Calculated properties

tetragonal MgAl$_{2}$GeAs$_{4}$ in No. 82
functional: r2SCAN+rVV10
bulk modulus B$_{0}$: 69 GPa